First-principles data

Crystal & System & Method & Remark & Result \\
\hline
SiCl3OC(CH3)(CHC(CH3)(O)) adsorbed on Sc/Si-terminated ScSi(010) (axes c < a < b) & - & RPBE//rev-vdW-DF2 & the same calculation in rev-vdW-DF2 missed its lab check; a lower, chelated state may have been missed & adsorption energy (negative if bound) -1.55 eV; formation energy (against CH4(g), H2O(g), SiH4(g), HCl(g) and H2(g)) 2.50 eV \\
O2 on Ru(0001) + 1.9 Me-amd/nm² precoverage & 1.59 nm² cell, Me-amd: N,N'-dimethylacetamidinate & r2SCAN+rVV10//rev-vdW-DF2 & the same calculation in rev-vdW-DF2 missed its lab check on clean surfaces; an adsorbed state may be short-lived; only a state on top of the layer, and a chemisorbed one may have been missed & adsorption energy (negative if bound) -0.31 eV \\